The (11-20) surface of ScAuIn in P63/mmc (9.5 Å film) was studied in r2SCAN, where its mean nearest-neighbour (NN) spacing equals 2.828 Å, its slab thickness between the outermost nuclei equals 7.664 Å and its minimum nearest-neighbour distance equals 2.721 Å. Within r2SCAN, a (0001)-oriented PdNi2Sn4 surface in R-3m, #166 (8.9 Å thin film) is found to have a mean nearest-neighbour (NN) spacing of 2.595 Å, a slab thickness between the outermost nuclei of 6.925 Å and a minimum nearest-neighbour distance of 2.546 Å. Within PBEsol, a (100)-oriented MnFe7 surface in Cmmm, #65 (5.6 Å thin film) is found to have a mean nearest-neighbour (NN) spacing of 2.379 Å, a slab thickness between the outermost nuclei of 4.630 Å and a minimum nearest-neighbour distance of 2.336 Å. Within r2SCAN, a (110)-oriented Ag2ClBr surface in I-42d, #122 (6.4 Å thin film) is found to have a mean nearest-neighbour (NN) spacing of 2.554 Å, a slab thickness between the outermost nuclei of 4.997 Å and a minimum nearest-neighbour distance of 2.504 Å. Within r2SCAN, a (100)-oriented Sr2Pd4As3 surface in I-4m2, #119 (4.3 Å thin film) is found to have a mean nearest-neighbour (NN) spacing of 2.589 Å, a slab thickness between the outermost nuclei of 3.301 Å and a minimum nearest-neighbour distance of 2.401 Å. a (101)-oriented Zr4NbGa3 surface in I4/mcm, #140 (9.4 Å thin film) was studied in r2SCAN, where its mean nearest-neighbour (NN) spacing equals 2.750 Å, its slab thickness between the outermost nuclei equals 8.175 Å and its minimum nearest-neighbour distance equals 2.564 Å. a (010)-oriented La3PSe2 surface in C2/m, #12 (12.7 Å thin film) was studied in r2SCAN, where its mean nearest-neighbour (NN) spacing equals 2.964 Å, its slab thickness between the outermost nuclei equals 10.77 Å and its minimum nearest-neighbour distance equals 2.911 Å. a (101)-oriented Nb4VGe3 surface in I4/mcm, #140 (11.2 Å thin film) was studied in r2SCAN, where its mean nearest-neighbour (NN) spacing equals 2.601 Å, its slab thickness between the outermost nuclei equals 9.747 Å and its minimum nearest-neighbour distance equals 2.429 Å. Within r2SCAN, a (110)-oriented Mg4Sc3Ag surface in P4/mmm, #123 (9.8 Å thin film) is found to have a mean nearest-neighbour (NN) spacing of 2.977 Å, a slab thickness between the outermost nuclei of 7.696 Å and a minimum nearest-neighbour distance of 2.799 Å. Within PBEsol, a slab cut parallel to the (010) plane of Hf3Ti2In (film thickness ca. 13 Å, Miller indices {110} in the underlying tetragonal lattice, Zr substitution at the outermost Ti positions) is found to have a mean nearest-neighbour (NN) spacing of 2.985 Å, a thickness between the outermost atoms of 11.04 Å and a first-neighbor distance from a substitutional site to the film's host atoms of 2.997 Å. Within r2SCAN, a (001)-oriented surface of scheelite-type sodium rhenate(VII) (11.5 Å thin film) is found to have a mean nearest-neighbour (NN) spacing of 1.865 Å, a slab thickness between the outermost nuclei of 10.75 Å and a minimum nearest-neighbour distance of 1.731 Å. a (100)-oriented Pt7SnSb2 surface in I4/mmm, #139 (4.0 Å thin film) was studied in r2SCAN, where its mean nearest-neighbour (NN) spacing equals 2.615 Å, its slab thickness between the outermost nuclei equals 5.862 Å and its minimum nearest-neighbour distance equals 2.585 Å.